Calculated properties

Q: What does PET-OMat-S (machine-learned potential) give for CoPtAl2 (space group Pmc21)?
A: The lowest optical phonon at the zone centre (negative if imaginary) is 71.35 cm⁻¹.

Task: estimate the PET-OMat-S (machine-learned potential) result for Fe3Li3Se4 (space group Cm) (remark: not the ground state).
Answer: lowest optical phonon at the zone centre (negative if imaginary) 51.44 cm⁻¹

Q: What does DFT-PBEsol give for LaCN (space group C2/m) (remark: doubtful: the cell isn't fully relaxed)?
A: The lowest optical phonon at the zone centre (negative if imaginary) is -437.6 cm⁻¹.

Q: What does DFT-PBE give for Cs2CuScI6 (space group Fm-3m)?
A: The lowest optical phonon at the zone centre (negative if imaginary) is -39.94 cm⁻¹.

Task: estimate the DFT-r2SCAN result for LiAgF2 (space group R-3m).
Answer: lowest optical phonon at the zone centre (negative if imaginary) 81.72 cm⁻¹, mean electronic relative permittivity 3.679, long-wavelength refractive index (mean over directions) 1.918 and birefringence (extraordinary less ordinary index) -0.256

Task: estimate the SevenNet-0 (machine-learned potential) result for MnAuAl4 (space group I422) (remark: doubtful: it relaxed to a cell whose proportions differ from the given one's by over 8%).
Answer: lowest optical phonon at the zone centre (negative if imaginary) 65.10 cm⁻¹

Q: What does DFT-PBE give for GaAlPSb (space group P3m1)?
A: The lowest optical phonon at the zone centre (negative if imaginary) is 61.16 cm⁻¹.

Q: What does MACE-MPA-0 (machine-learned potential) give for Sb2Sn2O7 (space group Fd-3m)?
A: The lowest optical phonon at the zone centre (negative if imaginary) is -209.3 cm⁻¹.

Task: estimate the PET-MAD-S 1.6 (machine-learned potential) result for LaRhSi3 (space group I4mm) (shear strain of +3.6% between the [100] and [001] directions).
Answer: lowest optical phonon at the zone centre (negative if imaginary) 112.2 cm⁻¹

Q: What does DFT-PBE give for hexagonal-diamond Ge (shear strain of +2.4% between the [11-20] and [0001] directions)?
A: The lowest optical phonon at the zone centre (negative if imaginary) is 51.95 cm⁻¹.

Task: estimate the DFT-PBE result for a two-dimensional crystal of AsSbSeTe2.
Answer: lowest optical phonon at the zone centre (negative if imaginary) 44.15 cm⁻¹

Q: What does PET-OMat-S (machine-learned potential) give for PtRuGeSi (space group Pm)?
A: The lowest optical phonon at the zone centre (negative if imaginary) is 74.33 cm⁻¹.

Q: What does PET-MAD-S 1.6 (machine-learned potential) give for Al4PAs2Sb (space group P3m1)?
A: The lowest optical phonon at the zone centre (negative if imaginary) is 53.71 cm⁻¹.

Task: estimate the DFT-PBE result for Be3HgS2Te2 (space group R3m).
Answer: lowest optical phonon at the zone centre (negative if imaginary) 32.31 cm⁻¹

Q: What does PET-MAD-S 1.6 (machine-learned potential) give for Ge3C (space group Cm)?
A: The lowest optical phonon at the zone centre (negative if imaginary) is 71.16 cm⁻¹.

Q: What does MACE-MPA-0 (machine-learned potential) give for Pt5ZnSi (space group P4/mmm)?
A: The lowest optical phonon at the zone centre (negative if imaginary) is 58.37 cm⁻¹.